{"compound": "amorphous Al2O3 with 7.2 OH per 100 Å² of surface", "system": "reaction O-H* + MoO2Br2 → O-MoO2Br* + HBr at a full inhibitor layer of aniline (bound by aniline + OH* → C6H6N* + H2O; 4.5 per nm²), in-plane cell area 1.11 nm²", "method": "r2SCAN+rVV10", "remark": "one patch of a glass that a learned potential made; the slab has a lower form", "length of the reacting H–Br bond in the transition-state structure [Å]": 1.55, "length of the reacting Mo–O bond in the transition-state structure [Å]": 2.22, "length of the reacting O–H bond in the transition-state structure [Å]": 1.49, "length of the reacting Mo–Br bond in the transition-state structure [Å]": 3.09}